First-principles data

Calculations on one adsorbed Au atom on an Ag(111) substrate with r²SCAN+rVV10 yield an adatom–Ag bond length (shortest) at the most stable site of 2.69 Å, a Δz from the clean surface's topmost atom, at the most stable binding site of 2.05 Å, a net Bader charge at the lowest-energy adsorption site of -0.31 e, an absolute Hirshfeld spin moment of the adatom at its most stable site of 0.00 Bohr magnetons and an energy cost of moving from the fcc to the hcp hollow of 0.014 eV.
Calculations on a single Ag adatom on a pseudomorphic Ag monolayer on Mo(110) with r²SCAN+rVV10 (remark: the clean slab's structure differs between functionals; the added element's arrangement is assumed) yield an adatom–Ag bond length (shortest) at the most stable site of 2.69 Å, a Δz from the clean surface's topmost atom, at the most stable binding site of 2.04 Å, a net Bader charge at the lowest-energy adsorption site of -0.01 e and an absolute Hirshfeld spin moment of the adatom at its most stable site of 0.00 Bohr magnetons.